Simulation summary

Q: What does PBE+U give for Cs3Gd2Cl6Br3 (R-3c, rhombohedral)?
A: The E_f is -2.50 eV per atom.

Q: What does SevenNet-0 (machine-learned potential) give for ordered Ge0.875Sn0.125 (P3m1, trigonal)?
A: The E_f is 0.02 eV per atom.

Task: estimate the SevenNet-0 (machine-learned potential) result for Sr2NbZrO6 (P4/mmm).
Answer: E_f -2.99 eV per atom

Task: estimate the PBE result for Hf2ZrS6 (P-3m1, trigonal) (remark: doubtful: it includes the strain energy of another functional's geometry).
Answer: E_f -1.58 eV per atom

Q: What does r2SCAN give for VSeO5 (Pnma, orthorhombic) (remark: doubtful: it includes the strain energy of another functional's geometry)?
A: The E_f is -1.41 eV per atom.

Q: What does WC give for C15 CaIr2 (remark: doubtful: it includes the strain energy of another functional's geometry)?
A: The E_f is -0.41 eV per atom.

Q: What does SCAN give for ordered Sc0.5In0.5N (Pmm2, orthorhombic) (remark: doubtful: it includes the strain energy of another functional's geometry)?
A: The E_f is -1.03 eV per atom.

Q: What does r2SCAN give for GeSi2C3 (P3m1, trigonal) (remark: doubtful: it includes the strain energy of another functional's geometry)?
A: The E_f is 0.51 eV per atom.

Task: estimate the r2SCAN result for Lu2YSc3O9 (P3m1, trigonal).
Answer: E_f -3.78 eV per atom

Q: What does PBE give for CTi2O6 (C222, orthorhombic)?
A: The E_f is -2.34 eV per atom.

Q: What does PET-OMat-S (machine-learned potential) give for tungsten(VI) sulfide (WS3) (P4/nmm, tetragonal)?
A: The E_f is -0.08 eV per atom.

Q: What does SevenNet-l3i5 (machine-learned potential) give for ordered Hf0.75Ti0.25O2 (P-4m2, tetragonal)?
A: The E_f is -3.32 eV per atom.